Calculated properties

Rh (Fm-3m), substitutional Ni solute on the Rh site at a coherent (111) twin boundary by PBEsol on r2SCAN geometries (remark: not checked against measurements; this method finds another magnetic state) -> segregation energy at the site closest to the fault plane (negative = bound) -0.051 eV, segregation energy on the site near the fault that is lowest in r2SCAN but not in this method, negative if bound -0.017 eV
Sc_Si in δ-Ni2Si(100) (Ni termination, depth 3.1 Å), lattice constants ordered b < a < c by BEEF-vdW on rescaled rev-vdW-DF2 geometries (remark: the same calculation in rev-vdW-DF2 missed its lab check on pure metals; run without spin, though it may be magnetic; metastable, as a structure with a displaced host atom lies lower) -> ΔE_seg (this site minus the equivalent site at 3.5 Å depth) -0.06 eV